DFT results

At the r²SCAN level, tetragonal CuPTa4 (P4/mcc) shows an unscreened free-electron (Drude) plasma energy of 3.58 eV, a minimum unscreened plasma energy over polarizations of 3.38 eV, an energy of the lowest plasmon mode of 20.70 eV, a fraction of incident sunlight absorbed by an opaque specimen of 42 %, a T_vis of a 10 nm film of 15 % and a hyperbolic bandwidth of 0.00 eV.